Calculated properties

With DFT-LDA, we obtain for polar orthorhombic (Pca21) ZrO2 with Ca on 3.12% of the cation sites and compensating vacancies on 1.56% of the O sites ((111) film at -1% biaxial strain, one quasi-random Zr31CaO63 cell) (remark: not checked against measurements) a tr(ε^S)/3 (static, relative) of 24.3, a κ along the surface normal of the film (static, fixed strain) of 25.2, a mean high-frequency relative permittivity of 5.42, an ε11^S (static, a = long axis) of 20.6, a clamped static relative permittivity along b of 25.4 and an ε33^S (static, polar axis c) of 26.8.
With r2SCAN+rVV10, we obtain for monoclinic (P21/c) Hf0.5Zr0.5O2 with Y on 6.25% of the cation sites and Ta on 6.25% of the cation sites (stress-free, one quasi-random Hf14Zr14Y2Ta2O64 cell) a tr(ε^S)/3 (static, relative) of 19.0, a smallest principal static relative permittivity, strain-clamped of 15.4, a median principal value of the static relative permittivity tensor, constant strain of 20.0 and a greatest principal value of the static relative permittivity tensor at zero strain change of 21.6.
With DFT-LDA, we obtain for rutile-structured TiO2 ((110) film clamped to the lattice of RhO2, space group Cmm2, the ideal rutile cell's axes a ≤ b, single domain at 0 K and fixed strain) (remark: the same calculation in r2SCAN+rVV10 missed its lab check; the cell is polar, so this may be a frozen ferroelectric's response; undoped rutile TiO2 comes out much too soft) an average static permittivity ⟨εs⟩ of 153, an out-of-plane ε(0) of 211, a static dielectric constant along a of 156, a static permittivity εb of 156 and a c-axis static κ of 147.
With r2SCAN meta-GGA, we obtain for polar orthorhombic HfO2 (space group 29) with cation-site Mn at 6.25% and compensating O vacancies on 3.12% of the O sublattice (fully relaxed, single Hf30Mn2O62 SQS) a tr(ε^S)/3 (static, relative) of 21.2, an ε11^S (static, a = long axis) of 18.9, a clamped static relative permittivity along b of 22.2 and an ε33^S (static, polar axis c) of 22.6.
Calculations on ZrO2 with the monoclinic P21/c structure, Ba acceptors on 3.12% of the cation sublattice, O-site vacancies (1.56%) providing charge compensation (epitaxially strained to the (001) plane of the polar phase at +3% biaxial strain, in its own lowest-energy orientation, single Zr31BaO63 SQS) with r2SCAN+rVV10 (remark: not checked against measurements) yield a tr(ε^S)/3 (static, relative) of 20.5, a clamped out-of-plane static permittivity, with the long and twofold axes both in the film plane of 22.2, a mean high-frequency relative permittivity of 4.83, a smallest principal static relative permittivity, strain-clamped of 17.5, a median principal value of the static relative permittivity tensor, constant strain of 21.7 and a greatest principal value of the static relative permittivity tensor at zero strain change of 22.4.
With r2SCAN+rVV10, we obtain for polar orthorhombic Hf0.5Zr0.5O2 (space group 29) with cation-site La at 6.25% and compensating O vacancies on 1.56% of the O sublattice (fully relaxed, single Hf15Zr15La2O63 SQS) a tr(ε^S)/3 (static, relative) of 23.9, an ε11^S (static, a = long axis) of 21.0, a clamped static relative permittivity along b of 24.8 and an ε33^S (static, polar axis c) of 25.7.
With r2SCAN+rVV10 with PBEsol's Born charges and ε∞, we obtain for Ruddlesden-Popper-type Sr5Ti4O13 ((001) film at -0.5% biaxial strain, space group Ccce, the ideal Ruddlesden-Popper cell's axes a ≤ b, single domain at 0 K and fixed strain) (remark: this method missed its lab check) an average static permittivity ⟨εs⟩ of 166, an out-of-plane ε(0) of 52.2, a static dielectric constant along a of 223, a static permittivity εb of 223 and a c-axis static κ of 52.2.
With r2SCAN meta-GGA, we obtain for tetragonal (P42/nmc) Hf0.5Zr0.5O2 co-doped with 12.5 at.% In and 12.5 at.% Ta (cation basis) (fully relaxed, single Hf12Zr12In4Ta4O64 SQS) (remark: the same calculation in r2SCAN+rVV10 missed its lab check; the tetragonal cell is distorted, and is tetragonal only on average; linear only in small fields) a tr(ε^S)/3 (static, relative) of 54.4, a smallest principal static relative permittivity, strain-clamped of 18.4, a median principal value of the static relative permittivity tensor, constant strain of 48.4 and a greatest principal value of the static relative permittivity tensor at zero strain change of 96.3.